Computed values

trigonal InAl5As4Sb2 in P3m1 by r²SCAN => lattice constant a 4.159 Å, lattice constant c 20.68 Å, density 4.250 g/cm³, mean distance to the nearest neighbour 2.530 Å
A15 iron by r²SCAN => lattice constant a 4.578 Å, density 7.733 g/cm³, mean distance to the nearest neighbour 2.356 Å; vs measured: Fe (cubic): density = 7.87 g/cm³
tetragonal Nb-Mo compound Nb5Mo3 in P4/mmm, at 3 GPa by r²SCAN => lattice constant a 3.218 Å, lattice constant c 12.95 Å, density 9.321 g/cm³, mean distance to the nearest neighbour 2.761 Å, shortest distance from Mo to its first shell of neighbours 2.751 Å, longest distance from Mo to its first shell of neighbours 2.790 Å
Pt3O8 in R-3 by r²SCAN => lattice constant a 7.040 Å, lattice constant c 8.160 Å, density 10.14 g/cm³, mean distance to the nearest neighbour 1.943 Å